Computed values

Ba2AsP5 (Cm, #8) by r2SCAN+rVV10 -> mean atomic volume 25.2 Å3/atom